DFT results

Q: What does PBEsol+DMFT give for monoclinic Ni3Pt4CoSi8 in Pm, monoclinic?
A: The highest long-lived on-site d-electron moment in the paramagnetic (PM) phase is 0.062 Bohr magnetons and the max. instantaneous d moment is 1.318 Bohr magnetons.

Task: estimate the PBEsol+DMFT result for Ba2CoB2O6 in C2/m (remark: not the ground state).
Answer: highest long-lived on-site d-electron moment in the paramagnetic (PM) phase 2.906 Bohr magnetons and max. instantaneous d moment 2.923 Bohr magnetons

Task: estimate the PBEsol+DMFT result for the tetragonal PdAsO4(110) surface in I41md, tetragonal (4.6 Å film).
Answer: highest long-lived on-site d-electron moment in the paramagnetic (PM) phase 0.823 Bohr magnetons and max. instantaneous d moment 1.227 Bohr magnetons

Q: What does PBEsol+DMFT give for cubic Ni8N in Fm-3m, cubic?
A: The highest long-lived on-site d-electron moment in the paramagnetic (PM) phase is 0.575 Bohr magnetons and the max. instantaneous d moment is 1.061 Bohr magnetons.

Q: What does PBEsol+DMFT give for Zn substituting for Co in CoAg in R-3m (1 in 16)?
A: The highest long-lived on-site d-electron moment in the paramagnetic (PM) phase is 1.475 Bohr magnetons and the max. instantaneous d moment is 1.803 Bohr magnetons.

Task: estimate the PBEsol+DMFT result for the orthorhombic Fe7Mn(010) surface in Cmmm, orthorhombic (3.9 Å film).
Answer: highest long-lived on-site d-electron moment in the paramagnetic (PM) phase 2.081 Bohr magnetons and max. instantaneous d moment 2.525 Bohr magnetons

Q: What does PBEsol+DMFT give for neutral Va_Ga (next to 6 Ga, 3 Nb and 3 Zr) in trigonal Ga2NbZr3C2 in P3m1, trigonal (32-atom cell)?
A: The highest long-lived on-site d-electron moment in the paramagnetic (PM) phase is 0.080 Bohr magnetons and the max. instantaneous d moment is 1.698 Bohr magnetons.

Q: What does PBEsol+DMFT give for MgZrNi2Bi2 in I-42d?
A: The highest long-lived on-site d-electron moment in the paramagnetic (PM) phase is 0.015 Bohr magnetons.

Q: What does PBEsol+DMFT give for Bi substituting for Ge in Fe3Ge in Fm-3m (1 in 8)?
A: The highest long-lived on-site d-electron moment in the paramagnetic (PM) phase is 2.371 Bohr magnetons and the max. instantaneous d moment is 2.618 Bohr magnetons.

Q: What does PBEsol+DMFT give for orthorhombic Ti4MgCaO8 in Amm2, orthorhombic?
A: The highest long-lived on-site d-electron moment in the paramagnetic (PM) phase is 0.280 Bohr magnetons, the max. instantaneous d moment is 1.364 Bohr magnetons and the QP mass enhancement is 1.469.

Task: estimate the PBEsol+DMFT result for neutral Va_Ni (next to 6 Co, 2 Ni and 4 Ru) in monoclinic Ni2Co3Ru2 in Cm, monoclinic (28-atom cell).
Answer: highest long-lived on-site d-electron moment in the paramagnetic (PM) phase 0.782 Bohr magnetons and max. instantaneous d moment 1.628 Bohr magnetons

Task: estimate the PBEsol+DMFT result for monoclinic Sn2VTi2S10 in C2/m, monoclinic.
Answer: highest long-lived on-site d-electron moment in the paramagnetic (PM) phase 1.056 Bohr magnetons, max. instantaneous d moment 1.905 Bohr magnetons and QP mass enhancement 2.413

Task: estimate the PBEsol+DMFT result for the monoclinic TiWSiGe3(100) surface in C2, monoclinic (6.3 Å film).
Answer: highest long-lived on-site d-electron moment in the paramagnetic (PM) phase 0.146 Bohr magnetons, max. instantaneous d moment 1.640 Bohr magnetons and QP mass enhancement 1.058

Task: estimate the PBEsol+DMFT result for tetragonal ZnRh2Ir in I-4m2, tetragonal.
Answer: highest long-lived on-site d-electron moment in the paramagnetic (PM) phase 0.074 Bohr magnetons, max. instantaneous d moment 1.235 Bohr magnetons and QP mass enhancement 1.096

Q: What does PBEsol+DMFT give for N_O in tetragonal NbLaPO in P4/nmm, tetragonal (1 in 8)?
A: The highest long-lived on-site d-electron moment in the paramagnetic (PM) phase is 0.180 Bohr magnetons and the max. instantaneous d moment is 1.721 Bohr magnetons.

Q: What does PBEsol+DMFT give for Si_Al (14-fold site) in trigonal Al3Co4Ti2 in P-3m1, trigonal (1 in 12)?
A: The highest long-lived on-site d-electron moment in the paramagnetic (PM) phase is 0.435 Bohr magnetons and the max. instantaneous d moment is 1.593 Bohr magnetons.

Task: estimate the PBEsol+DMFT result for neutral Va_Al (site 5 of 5) in tetragonal Al5Ni3PtCo in P4mm, tetragonal (40-atom cell).
Answer: highest long-lived on-site d-electron moment in the paramagnetic (PM) phase 0.207 Bohr magnetons and max. instantaneous d moment 1.338 Bohr magnetons

Task: estimate the PBEsol+DMFT result for tetragonal Al3PdRh2 in P4/mmm, tetragonal.
Answer: highest long-lived on-site d-electron moment in the paramagnetic (PM) phase 0.049 Bohr magnetons and max. instantaneous d moment 1.112 Bohr magnetons

Task: estimate the PBEsol+DMFT result for L10 MnPt.
Answer: highest long-lived on-site d-electron moment in the paramagnetic (PM) phase 3.945 Bohr magnetons and max. instantaneous d moment 4.048 Bohr magnetons

Q: What does PBEsol+DMFT give for the (100) surface of YCoSi in P4/nmm (3.9 Å film)?
A: The highest long-lived on-site d-electron moment in the paramagnetic (PM) phase is 0.178 Bohr magnetons, the max. instantaneous d moment is 1.384 Bohr magnetons and the QP mass enhancement is 1.172.

Q: What does PBEsol+DMFT give for Rh substituting for S (site 1 of 3) in Cu2C3S3 in P-1 (1 in 12)?
A: The highest long-lived on-site d-electron moment in the paramagnetic (PM) phase is 0.168 Bohr magnetons and the max. instantaneous d moment is 1.162 Bohr magnetons.

Task: estimate the PBEsol+DMFT result for a sheet of CuC4N2H4Cl2 in C2/m (2 layers).
Answer: highest long-lived on-site d-electron moment in the paramagnetic (PM) phase 0.758 Bohr magnetons and max. instantaneous d moment 0.887 Bohr magnetons

Task: estimate the PBEsol+DMFT result for As substituting for Se (next to 3 Cr and 1 Ni) in InCr4NiSe8 in I-4m2 (1 in 16).
Answer: highest long-lived on-site d-electron moment in the paramagnetic (PM) phase 3.261 Bohr magnetons and max. instantaneous d moment 3.483 Bohr magnetons

Task: estimate the PBEsol+DMFT result for Fe_Co in Heusler AlCo2Ti in Fm-3m, cubic (1 in 16).
Answer: highest long-lived on-site d-electron moment in the paramagnetic (PM) phase 0.351 Bohr magnetons and max. instantaneous d moment 1.654 Bohr magnetons

Task: estimate the PBEsol+DMFT result for Li_Ge in cubic Ni2GeO4 in Fd-3m, cubic (1 in 4).
Answer: highest long-lived on-site d-electron moment in the paramagnetic (PM) phase 1.836 Bohr magnetons and max. instantaneous d moment 1.886 Bohr magnetons

Task: estimate the PBEsol+DMFT result for the tetragonal AuNi(001) surface in P4/nmm, tetragonal (13.9 Å film).
Answer: highest long-lived on-site d-electron moment in the paramagnetic (PM) phase 0.438 Bohr magnetons, max. instantaneous d moment 1.035 Bohr magnetons and QP mass enhancement 2.798

Q: What does PBEsol+DMFT give for tetragonal Ni3GeSe4 in I-42m, tetragonal?
A: The highest long-lived on-site d-electron moment in the paramagnetic (PM) phase is 0.301 Bohr magnetons, the max. instantaneous d moment is 1.058 Bohr magnetons and the QP mass enhancement is 1.891.

Q: What does PBEsol+DMFT give for the tetragonal InPt2Ti2(100) surface in P4/mbm, tetragonal (7.4 Å film)?
A: The highest long-lived on-site d-electron moment in the paramagnetic (PM) phase is 0.294 Bohr magnetons, the max. instantaneous d moment is 1.625 Bohr magnetons and the QP mass enhancement is 1.195.

Q: What does PBEsol+DMFT give for a neutral O interstitial in YCuO3 in Pnma (40-atom cell)?
A: The highest long-lived on-site d-electron moment in the paramagnetic (PM) phase is 0.316 Bohr magnetons and the max. instantaneous d moment is 1.015 Bohr magnetons.

Task: estimate the PBEsol+DMFT result for Sr substituting for Ca in CaTi2O4 in Cmcm (1 in 6).
Answer: highest long-lived on-site d-electron moment in the paramagnetic (PM) phase 0.230 Bohr magnetons and max. instantaneous d moment 1.341 Bohr magnetons

Task: estimate the PBEsol+DMFT result for neutral Bi_Fe in orthorhombic BiFeO4 in Cmmm, orthorhombic (24-atom cell).
Answer: highest long-lived on-site d-electron moment in the paramagnetic (PM) phase 4.644 Bohr magnetons and max. instantaneous d moment 4.681 Bohr magnetons

Q: What does PBEsol+DMFT give for neutral Ir_La in tetragonal Ir4FeLa2Ge3 in P-4m2, tetragonal (30-atom cell) (remark: not the ground state)?
A: The highest long-lived on-site d-electron moment in the paramagnetic (PM) phase is 2.527 Bohr magnetons and the max. instantaneous d moment is 2.760 Bohr magnetons.